Calculated properties

AuCuS₂F₂ (P2/m), m/n superlattice, m = 1, n = 1; HSE06+D3(BJ); DOS near E_F (about ±0.4 eV) 0.369 states/eV per atom
ZrTiGe4 (Amm2); r2SCAN; ρ 6.925 g/cm³; average nearest-neighbour interatomic distance 2.641 Å; lattice parameter along the a axis 3.722 Å; lattice parameter b 3.737 Å; c lattice constant 14.81 Å; Zr–neighbour distance averaged over the 10 closest atoms 2.888 Å
Fe₃Cr₃N₂ (P312), m/n superlattice, m = 2, n = 2; PBEsol+DMFT; maximum long-time d-shell magnetic moment in the paramagnetic phase 1.163 μ_B; largest instantaneous d-electron local moment 2.119 μ_B; quasiparticle mass renormalisation 2.251
Al₂Pd₄CaSr (P2₁/m), m/n superlattice, m = 2, n = 2; MACE-MPA-0 (machine-learned potential); formation energy per atom -0.76 eV per atom
Al2SSe2 (I41md); r2SCAN; m_e* 0.41 mₑ
Ir₃Ru₃V₂ (R3̄m), m/n superlattice, m = 1, n = 1; PBEsol; atomic volume 13.4 Å3/atom
SnGeTe2, sheet, two layers, turned 180°, Sn over Ge; rSCAN; DOS near E_F (about ±0.2 eV) 0.195 states/eV per atom
GaAlTa₂Nb₂ (P6̄m2), m/n superlattice, m = 1, n = 1; HSE06; calculated energy band gap 0.00 eV
Co₄VLu (F4̄3m); TASK; DOS near E_F (about ±0.4 eV) 1.119 states/eV per atom; DOS spin polarization near E_F -18.92 %; largest local spin magnetic moment μ_spin 2.158 μ_B
Mo₂MnMgO₈ (P1̄), m/n superlattice, m = 2, n = 2; HSE06 (remark: not the ground state); largest local spin magnetic moment μ_spin 4.494 μ_B
Ni₃Ir₃Zr₂ (Pmmm); PBEsol; atomic volume 14.1 Å3/atom
VFe2Si (F-43m); LDA; DOS near E_F (about ±0.4 eV) 0.894 states/eV per atom; DOS spin polarization near E_F -20.23 %; largest local spin magnetic moment μ_spin 1.986 μ_B